DFT results

- hexagonal InSn [No. 194]: r²SCAN volume per atom 27 Å³/atom
- Ti2WRe [Fm-3m], (210) surface: GGA-PBEsol work function 4.1 eV
- orthorhombic HfTaPS (001) surface [No. 44]: r²SCAN specific surface energy 1.6 J/m²
- orthorhombic nitrosonium tetrafluoroborate ((NO)(BF4)) [No. 62], (211) surface: r2SCAN+rVV10 specific surface energy 0.2 J/m²
- orthorhombic distrontium cerate (Sr2CeO4) [No. 55]: r²SCAN volume per atom 16 Å³/atom
- monoclinic NaCa2Ni2V2O8(AsO4) [No. 14], temperature: 300: r2SCAN+U four-phonon contribution to the total scattering rate of heat-carrying phonons at 300 K (BTE, r2SCAN+U) 17.4 %, Λ_50 (r2SCAN+U phonon BTE, 300 K) 11.2 nm
- tetragonal BaSrB4C4 [No. 97], carriers: electrons: full matrix elements in PBEsol, on HSE06's bands μ_n computed using full matrix elements 100 cm²/Vs
- trigonal Na2CaTi3W3FeCo5As9 [No. 157]: r²SCAN theoretical density 7.25 g/cm3, E_hull (compound itself excluded from the hull) 41 meV atom⁻¹, E_coh per atom 4.56 eV/atom
- FeHfTe [F-43m], (110) surface, no spin: r²SCAN specific surface energy 1.6 J/m²
- ZnIn3SnN5 [P21]: r2SCAN+rVV10 volume per atom 15 Å³/atom
- SrCoN [P4/mmm], temperature: 300: r²SCAN four-phonon (4ph) share of scattering among the phonons responsible for heat transport at 300 K from the Peierls–Boltzmann equation in r2SCAN 13.8 %, MFP below which phonons contribute 50% of κ_lat at 300 K (r²SCAN, BTE) 66.0 nm
- rhombohedral Hf2B2As [No. 166]: vdW-DF3-opt2 heat of formation -0.8 eV/atom
- orthorhombic vanadium dioxyfluoride (VO2F) [No. 59], (001) surface: r2SCAN+rVV10 specific surface energy 0.1 J/m²
- Cs2Hg2ZnSnAs4 [C222], temperature: 300: Boltzmann equation in PET-MAD, on a structure that the potential relaxed and DFT didn't MLIP-BTE fraction of phonon thermal conductivity arising from intermode tunneling at 300 K 13.21 %, fraction of the scattering of heat-carrying phonons arising from four-phonon (4ph) processes at 300 K in a Boltzmann transport calculation with a machine learning interatomic potential (MLIP) 20.8 %, MLIP-BTE mean free path Λ_50 at 50% thermal conductivity accumulation at 300 K 8.2 nm, κ_L along a at 300 K (MLIP, BTE) 0.72 W m⁻¹ K⁻¹, κ_ph,b (300 K, MLIP + BTE) 0.24 W m⁻¹ K⁻¹, κ_L,c(300 K) from MLIP + phonon BTE 0.85 W m⁻¹ K⁻¹
- Sr5Ga6O14 [P21/c]: r2SCAN with the gap of HSE06, with independent particles imaginary part of the film's refractive index at 193 nm 0.27, film refractive index at 193 nm 2.07
- monoclinic Ag3Au3In (112) surface [No. 8]: r²SCAN specific surface energy 0.8 J/m²
- trigonal Ta3NbTe8 [No. 164]: r2SCAN+D4 theoretical density 8.26 g/cm3, E_hull (compound itself excluded from the hull) 36 meV atom⁻¹, density of states at the Fermi level 0.61 per eV per atom
- SrCdO2 [R-3m]: r²SCAN volume per atom 20 Å³/atom
- Cs3SrSiS4I [C2/c]: r²SCAN magnetic moment 0.0 Bohr magnetons per atom
- tetragonal SrCu9Zn4 [No. 140], compare: mixture: RPBE E_g (RPBE) 0.00 eV
- monoclinic K2Sb4S7 [No. 15]: r2SCAN's bands fitted to HSE06's (with spin-orbit coupling) band gap (+) or band overlap (−) of the band structure used, in HSE06 with SOC 2.06 eV
- orthorhombic W2IrB6 [No. 63]: r²SCAN theoretical density 12.32 g/cm3, E_hull (compound itself excluded from the hull) -13 meV atom⁻¹, E_coh per atom 7.03 eV/atom, density of states at the Fermi level 0.17 per eV per atom
- NaCaHgAlS4 [Pc], (110) surface: GGA-PBEsol specific surface energy 0.3 J/m²
- tetragonal K2Ba4Mg3Ge4S16 [No. 122], temperature: 300: Boltzmann equation in PET-MAD, on a structure that the potential relaxed and DFT didn't MLIP-BTE fraction of phonon thermal conductivity arising from intermode tunneling at 300 K 19.18 %, fraction of the scattering of heat-carrying phonons arising from four-phonon (4ph) processes at 300 K in a Boltzmann transport calculation with a machine learning interatomic potential (MLIP) 5.2 %, MLIP-BTE mean free path Λ_50 at 50% thermal conductivity accumulation at 300 K 53.4 nm, κ_L along a at 300 K (MLIP, BTE) 1.08 W m⁻¹ K⁻¹, κ_ph,b (300 K, MLIP + BTE) 1.08 W m⁻¹ K⁻¹, κ_L,c(300 K) from MLIP + phonon BTE 1.01 W m⁻¹ K⁻¹